Computed values

[r2SCAN+rVV10] α-cristobalite SiO2(101) with 4.9 single silanols per nm², loss peak (mostly the Si-O stretch of O bonded to Hf and Si) in the infrared difference spectrum (after less before, reacting groups only, field normal to the surface, 20 cm-1 line width) of the step O-HfCl3* + H → O-HfCl2* + HCl (earlier: HfCl4 binds at O-H and loses Cl as HCl), 1.6 nm² cell (remark: not checked against measurements; the product may have lower forms): IR band strength lost per cell, taken as that of one line with the same peak amplitude = 240 km/mol
[PBE0-D3(BJ)//ωB97X-D3(BJ)] the gas-phase dissociation S(OiPr)2 → S(OiPr) + OiPr (remark: not checked against measurements): bond dissociation energy (BDE) at 0 K = 2.63 eV
[DFT-r2SCAN] non-crystalline In–Ga–Zn oxide with [In]:[Ga]:[Zn] = 4:1:1, 12 O atoms (those within 4 Å of the defect) at an O vacancy (charge +2; the missing O was bonded to 4 In; nearest metals In at 2.2 Å, In at 2.5 Å, In at 2.5 Å, In at 2.6 Å and In at 3.1 Å) (remark: not checked against measurements; a learned potential made the glass; without the cell's charged background, about 0.2 eV higher per unit of positive charge): average initial-state O 1s core-level binding energy shift relative to the same atoms in the defect-free structure = 0.40 eV
[HSE06-D3(BJ)//r2SCAN+rVV10] slab of Si(111) in which every first-layer atom is bonded to one OH, etch step (*Si)3Si(OH) + H2O(g) + H2O(g) → (*Si)2Si(OH)2 + *SiH + H2O(g) (H2O breaking the Si-Si back bond, with a second H2O as the proton's relay), cell area 1.15 nm² (remark: its k-points omit Γ, so the gap may be too wide): calculated initial thin-slab band gap including surface states = 1.74 eV, vacuum-referenced highest occupied eigenvalue of the slab prior to the step = -4.91 eV, E_LUMO − E_vac of the slab before reaction = -3.17 eV, calculated electronic gap of the thin product slab (surface states included, no gas-phase products present) = 1.72 eV, highest occupied orbital energy ε_HOMO of the slab relative to E_vac (post-step, any volatile product removed) = -5.15 eV, lowest unoccupied eigenvalue of the reacted slab, referenced to the vacuum level, with no gas-phase products present = -3.43 eV
[rev-vdW-DF2//r2SCAN+rVV10] hydroxylated α-Al₂O₃(0001) with 15.3 bridging OH/nm², reaction O-AlH2(NEtMe2)* + H2O → O-AlH(OH)(NEtMe2)* + H2 (co-reactant's ligand exchange; following O-H* + AlH3(NEtMe2) → O-AlH2(NEtMe2)* + H2; the grafted Al is bonded to one O and one OH of the surface), 1.37 nm² supercell (remark: not checked against measurements; other bonds change too): ΔE_rxn from the separated reactants to the separated products = -1.25 eV, E_rxn with the gaseous product still adsorbed, relative to the separated reactants = -1.33 eV, desorption energy E_des (gaseous product) = 0.09 eV
[DFT-r2SCAN] amorphous In-Ga oxide (In:Ga = 1:2), O atom (bonded to 2 In and 1 Ga; 2.47 Å from the defect) at an O vacancy holding one H (charge +1; as H on metal; the missing O was bonded to 1 In and 2 Ga; nearest metals Ga at 1.8 Å, Ga at 1.9 Å, In at 2.1 Å, Ga at 3.0 Å and Ga at 3.3 Å) (remark: not checked against measurements; a learned potential made the glass; without the cell's charged background, about 0.2 eV higher per unit of positive charge; with the core hole its sign may differ): initial-state contribution to the O 1s binding energy shift from the average over O atoms in the defect-free film = -0.06 eV, initial-state O 1s core-level shift (CLS) from the same atom's binding energy in the pristine structure = 0.36 eV
[r2SCAN on HSE06 geometries] zinc-blende GaAs in F-43m, As on Ga's site next to Ga on As's site, charge +1, spin 1/2, about Cs symmetry, nucleus: As with 4 Ga at 2.45 to 2.46 Å, 8.0 Å from the atom with the most spin, mean of 2 alike (remark: probably depends on the cell's size; sensitive to the k-mesh; the isotropic part lacks core polarization; in a test radical the isotropic part was over 25% off the all-electron value): A_iso(⁷⁵As) = 12.2 MHz, ⁷⁵As anisotropic hyperfine constant b (A∥ = a + 2b) = 9.63 MHz
[PBEsol on r2SCAN geometries] TiSi₂ in Fddd, #70, vacancy-mediated Rh diffusion, begun from Rh on an Si site and an Si vacancy, lowest pair with Rh relocated to an Ti site, axis convention c > b > a (remark: the same calculation in r2SCAN missed its lab check): activation energy of diffusion at a fixed vacancy concentration = 0.23 eV
[DFT-r2SCAN] amorphous In-Ga-Zn oxide (In:Ga:Zn = 1:3:6), O atom (bonded to 1 In, 1 Ga and 1 Zn; to 1 In, 1 Ga and 2 Zn without the defect; 2.62 Å from the defect) at an O vacancy holding one H (charge -1; as H on metal; the missing O was bonded to 3 In and 1 Zn; nearest metals In at 2.1 Å, Zn at 2.3 Å, In at 2.4 Å, In at 2.4 Å and In at 3.1 Å) (remark: not checked against measurements; a learned potential made the glass; it may ionize in a larger cell; metals trap two of the electrons, and in HSE06 such forms are almost never as stable as charge +1; without the cell's charged background, about 0.2 eV higher per unit of positive charge; with the core hole its sign may differ): initial-state contribution to the O 1s binding energy shift from the average over O atoms in the defect-free film = -0.33 eV, initial-state O 1s core-level shift (CLS) from the same atom's binding energy in the pristine structure = -0.48 eV
[r2SCAN+rVV10//rev-vdW-DF2] reaction Mo(C6H6)2(g) + 13/2 N2H4(g) → MoN(s) + 12 HCN(g) + 13 H2(g) (remark: this method missed its lab check, putting depositions too far uphill): ΔE_elec of reaction = 13.53 eV, Δ_rG at 200 °C, p_i = 1 bar for every gas = -2.01 eV, Δ_rG at 300 °C, p_i = 1 bar for every gas = -4.49 eV, Δ_rG at 400 °C, p_i = 1 bar for every gas = -7.01 eV
[DFT-HSE06] HfZrO4 in Pc, La on Zr's site next to W on Hf's site, polar orthorhombic phase, Hf and Zr in alternate (001) planes, charge 0, spin 1/2, about C1 symmetry, nucleus: Zr with 7 O at 2.03 to 2.26 Å, 3.46 Å from the atom with the most spin (remark: hardly checked against measurements for such a metal; the isotropic part lacks core polarization): anisotropic component (A∥ − A_iso)/2 of the ⁹¹Zr hyperfine tensor = -0.67 MHz
[optB86b-vdW] a bilayer of GaSe-type GaInS2 (S-Ga-In-S from the bottom) on HfSe2 midway between AbC AccA and AbC BaaB stacking, sites lettered from the bottom, anions in capitals, strained to a common lattice (remark: not checked against measurements): ΔV (top vacuum − bottom vacuum) = -340.6 mV
[PBEsol on HSE06 geometries] SiO2 on Si(110), interstitial H (charge -1; 8.4 Å into the Si from the interface; nearest its centre are H at 0.0 Å, Si at 1.7 Å and Si at 2.4 Å) in a stack (remark: atoms' shifts narrowly missed their lab check; one small model of the interface): defect-induced initial-state Si 2p core-level shift for one atom 4.2 Å from the defect center = -0.55 eV, initial-state ΔBE(Si 2p) due to the defect (avg. of 5 atoms, 4.4 Å from defect center) = -0.26 eV
[DFT-HSE06] hexagonal La2O3 in P-3m1, Mn on La's site, charge 0, spin 2, about C1 symmetry, nucleus: La with 7 O at 2.36 to 2.75 Å, 4.03 Å from the atom with the most spin, mean of 2 alike: integrated spin magnetization in the atom's Voronoi volume = 0.003 electrons, integrated d spin density inside the atomic PAW sphere = 0.002 electrons, atomic f spin population ρ_f (PAW sphere) = 0.001 electrons
[ωB97X-D3(BJ)] activated complex of the insertion SiCl(CH₃)₃(g) + SiHCl(g) → CH₃Si(CH₃)₂SiHCl₂(g), on the singlet surface: breaking Si–Cl bond length = 2.36 Å, Mayer bond index of the breaking Si···Cl bond = 0.58, forming Si-Si bond distance = 2.63 Å, Mayer bond order of the forming Si-Si bond = 0.53, forming Si–Cl bond length = 2.29 Å, Mayer's bond order for the nascent silicon-chlorine bond = 0.69
[harmonic transition-state theory on r2SCAN+rVV10//rev-vdW-DF2] splitting of adsorbed SiF₂ into adsorbed SiF and one fluorine adatom on the silicon-terminated (210) face of HfSi (axis lengths b < c < a) (remark: the same calculation in rev-vdW-DF2 missed its lab check on barriers): decadic logarithm of the forward rate coefficient in s⁻¹ at 200 °C = 9.6, decadic logarithm of the forward rate coefficient in s⁻¹ at 300 °C = 10.1, decadic logarithm of the forward rate coefficient in s⁻¹ at 400 °C = 10.6, 300 °C reverse rate constant per site at unit coverages, log10(k/s⁻¹) = 10.9, log10 of the reactive uptake coefficient per gas-surface collision at T = 300 °C = 0.0
[DFT-HSE06] nitrogen substituting for oxygen near the interface of amorphous HfO₂ on amorphous InGaZn₄O₇, 1.9 Å from interface 2 in a-InGaZn₄O₇, coordinated by 1 Ga, 1 In and 2 Zn (remark: one site in one model; a metastable level; includes a wider rearrangement of the stack; not converged with the cell's size; this method missed its lab check): trap energy E_T − E_V for the +2/+1 transition, with respect to the a-InGaZn₄O₇ valence band = 1.44 eV, depth of the (+2/+1) defect level below the conduction band edge of amorphous InGaZn₄O₇ = 1.04 eV, trap energy E_T − E_V for the +2/+1 transition, with respect to the a-HfO₂ valence band = 1.46 eV, depth of the (+2/+1) defect level below the conduction band edge of amorphous HfO₂ = 4.09 eV, trap energy E_T − E_V for the +1/0 transition, with respect to the a-InGaZn₄O₇ valence band = 1.02 eV, depth of the (+1/0) defect level below the conduction band edge of amorphous InGaZn₄O₇ = 1.45 eV
[DFT-r2SCAN] Al3Hf in I4/mmm, free-standing 1.11 nm thick (001) film, D022 structure, 5 atomic layers, both faces Al-terminated (remark: not checked against measurements): excess energy with respect to bulk at 0 K with metallic aluminum as the reference for surplus atoms = 0.264 eV atom⁻¹, 0 K surface excess energy per nominal area with a metallic Al reservoir for off-stoichiometric atoms = 1.38 J m-2
[HSE06 ΔSCF on r2SCAN+rVV10 geometries] Si₃N₄(0001) (β phase, NH₂: 6.0 nm⁻², NH: 6.0 nm⁻²), N atom (in a molecule with no bond to the surface; bonded to 2 C and Ta; one of 3 alike) of intact adsorbed Ta(NtBu)(NEt2)3, at a coverage of 0.67/nm² (remark: its lab check passed, but had no case like this): BE(N 1s) relative to E_vac of the surface prior to adsorption (single-line experimental calibration) = 402.09 eV, nitrogen 1s core-electron binding energy shift (ΔCEBE) from the same level in the substrate = 1.66 eV
[r2SCAN+rVV10] free-standing 1H-MoS₂ monolayer with one top-face S monovacancy and a single F atom on the sheet, at the transition state for permeation (remark: bonds of the sheet break open): highest harmonic vibrational frequency of the guest (sheet fixed) = 611 cm⁻¹, harmonic wavenumber ν̃ of the 2nd highest guest mode (rigid membrane) = 230 cm⁻¹
[RPBE//rev-vdW-DF2] reaction AlH(iPr-amd)* → AlH* + iPr-amd* on Al/Cu-terminated θ-CuAl2(101), iPr-amd: N,N'-diisopropylacetamidinate (remark: this method puts whole depositions too far uphill): ΔE of reaction with adsorbates at infinite separation = 0.95 eV
[LAK on r2SCAN geometries] non-crystalline In–Ga–Zn oxide with [In]:[Ga]:[Zn] = 3:1:1, O atom (bonded to 2 In and 1 Zn at 1.89 to 2.12 Å), defect-free, melt-quenched sample 5 (remark: such values missed their lab check; a learned potential made the glass; the sign means little, as η is near 1): C_Q (e²qQ/h) of ¹⁷O = -4.81 MHz
[RPBE//rev-vdW-DF2] HCHO* → CH₂* + O* step on the (111) facet of Ir precovered with 1.9 hfac per nm², 1.61 nm² cell, hfac: hexafluoroacetylacetonate (remark: any barrier to entering the layer is left out): energy of the activated complex relative to the reactant in the gas phase = 1.37 eV
[PBEsol ΔSCF on HSE06 geometries] amorphous HfO2 on amorphous SiO2, Si atom (bonded to 4 O at 1.61 to 1.67 Å; 2.6 Å from the defect's centre; 0.2 Å into the amorphous HfO2 from the interface) at interstitial H (charge +1; 0.9 Å into the amorphous SiO2 from the interface) in a stack (remark: atoms' shifts narrowly missed their lab check; one small model of the interface; the frozen core made Si's shifts 12% too large in test molecules; includes this model's interface dipole): Si 2p core-electron binding energy shift (ΔCEBE), zeroed at the interior average of the amorphous SiO₂ film without the defect = 0.05 eV, initial-state part of ΔE_B(Si 2p) w.r.t. the mean E_B of interior sites in amorphous SiO₂ with the defect absent = 0.51 eV, final-state contribution to the Si 2p core-level shift relative to the mean line inside defect-free amorphous SiO₂ = -0.46 eV
[DFT-PBEsol] tetragonal (P42/nmc) Hf0.75Zr0.25O2 with Gd on 6.25% of the cation sites and compensating vacancies on 1.56% of the O sites, stress-free, one quasi-random Hf23Zr7Gd2O63 cell (remark: not checked against measurements): shortest edge length of the pseudo-cubic unit cell = 5.070 Å, intermediate pseudocubic lattice parameter = 5.086 Å, longest edge of the pseudocubic cell = 5.152 Å
[rev-vdW-DF2] saddle point for O migration into the Cu(100) surface, 5.1 oxygen atoms per square nanometre adsorbed (3 per cell), the most weakly bound one between its most stable site up to 2.15 Å deep and its most stable site 2.15 to 4.3 Å deep, the others staying on the surface: greatest distance moved by a host atom under the combined influence of the cell's O atoms = 0.77 Å, host deformation energy E_def (per cell, all O atoms combined) = 2.11 eV
[r2SCAN+rVV10] fluorinated (1̄11) facet of m-HfO₂ (θ_F = 18.3 nm⁻²), surface Hf atom (bonded to 3 O and 4 F, and to O of the adsorbate; 2.1 Å below the adsorbate-free surface's top heavy atom) beside intact adsorbed acetone, at a coverage of 0.76/nm² (remark: the surface is metastable, as it has a lower form; a bond of the surface opens): min. Hf-O bond distance = 1.96 Å, distance from Hf to its farthest bonded O neighbor = 2.28 Å, min. Hf-F bond distance = 2.05 Å, distance from Hf to its farthest bonded F neighbor = 2.44 Å, hafnium–oxygen bond distance to the adsorbate = 2.17 Å
[RPBE on r2SCAN geometries] P atom inserted into amorphous TiB₂, atom relaxed after insertion at the largest voids, unweighted mean over sites (remark: the same calculation in r2SCAN missed its lab check; a learned potential made the glass; the glass settled further at some sites; an estimate, as the glass settled further at some sites; single hops understate the barrier to diffusion): solution energy at the transition state of the lowest-barrier hop (bulk P reference) = 1.54 eV
[r2SCAN+rVV10] AlN (101̄0) surface, otherwise clean, reaction H2O(g) + H* → OH* + H2(g) (exchange with a surface group; the molecule's H atom bonds to the surface group's H atom, and the rest of the molecule stays on the surface) at a surface Al atom, 1.23 nm² supercell: QTAIM (Bader) charge of the reacting Al atom at the transition state = 2.50 e, QTAIM (Bader) charge of the reacting O atom at the transition state = -1.42 e
[RPBE//rev-vdW-DF2] CH₃OH(ads) → CH₃(ads) + OH(ads) on Mo₅Si₃(110) with Si termination (remark: a structure isn't fully relaxed): transition-state energy relative to the adsorbed reactant = 0.92 eV, energy of the activated complex relative to the reactant in the gas phase = 0.98 eV
[rev-vdW-DF2//r2SCAN+rVV10] H-passivated InN(0001) (2×2) surface with N adatoms, reaction Al(CH3)3(g) + H* → Al(CH3)2* + CH4(g) (exchange with a surface group; the molecule's C atom bonds to the surface group's H atom, and the rest of the molecule stays on the surface) at a surface N adatom, 1.30 nm² supercell (remark: not checked against measurements): adsorption energy of the reactant before it reacts (negative values mean binding) = -1.64 eV, ΔE_rxn from the separated reactants to the separated products = -1.21 eV, E_rxn with the gaseous product still adsorbed, relative to the separated reactants = -1.42 eV, desorption energy E_des (gaseous product) = 0.20 eV
[r2SCAN+rVV10] Ru(0001) surface with a (2×2) overlayer of O in hcp hollows at 0.25 ML coverage, band of the bend of CH bonded to two C and Ru (mixed with the C-C stretch of CH bonded to two C and Ru; the 3rd highest in wavenumber of 5 such; 6 modes per cell) at the reacting site after the step RuCp2 → C10H9Ru* + H* (RuCp2 dissociates at a C-H bond of a ring), 1.0 nm² surface cell (remark: the product may have lower forms): contribution of the assigned motion to the band = 63 %